bcc V, W(V), 1 of 32 replaced / DFT (r2SCAN) / substitution energy: -0.2 eV
Sc2Pt2Ga [Immm], Ge substituting for Ga, 1 in 6 / r2SCAN+D3(BJ)-ATM+SOC (remark: doubtful: it includes the strain energy of another functional's geometry) / substitution energy: 0.3 eV
ordered In₀.₁₂₅Ga₀.₈₇₅Te₀.₁₂₅Se₀.₈₇₅ [P3m1, No. 156], Sb(Se) (site 3 of 7), 1 of 21 replaced / r2SCAN+D4 / substitution energy: 2.0 eV
MgFe₆P₄ [P6̄m2, No. 187], O(P) (6-fold site), 1 of 12 replaced / DFT (r2SCAN) (remark: doubtful: the cells may be in different spin or electronic states, so their differences needn't come from the stated change) / substitution energy: -3.3 eV
delafossite PdCoO₂, Na(Pd), 1 of 7 replaced / r2SCAN+SOC / substitution energy: -0.6 eV
cinnabar (HgS) [P3₂21, No. 154], Pd(Hg), 1 of 12 replaced / hybrid DFT (HSE06) (remark: doubtful: it includes the strain energy of another functional's geometry) / substitution energy: 0.7 eV
InGeGaTe3 [P3m1], Si substituting for Ga, 1 in 4 / r2SCAN-L (remark: doubtful: it includes the strain energy of another functional's geometry) / substitution energy: 1.0 eV
HgP₂ [Cm, No. 8], Sb(P) (site 2 of 2), 1 of 24 replaced / MACE-MPA-0+D3(BJ) (machine-learned potential) / substitution energy: 0.3 eV
Hg₂Zn₅S₆Te [R3m, No. 160], F(S) (site 2 of 6), 1 of 18 replaced / hybrid DFT (HSE06) (remark: doubtful: it includes the strain energy of another functional's geometry) / substitution energy: -0.8 eV
Nb₃Te [Pm3̄n, No. 223], Se(Te), 1 of 8 replaced / hybrid DFT (HSE06) / substitution energy: 0.3 eV
Sc₃Ir₂Ga₃ [P31m, No. 157], La(Sc), 1 of 9 replaced / DFT (PBEsol) (remark: doubtful: it relaxed to a cell whose proportions differ from the given one's by over 8%) / substitution energy: 0.8 eV
Mg₃Pt₃Zn₂ [P6₃/mcm, No. 193], Ga(Zn), 1 of 8 replaced / GAM (remark: doubtful) / substitution energy: -0.5 eV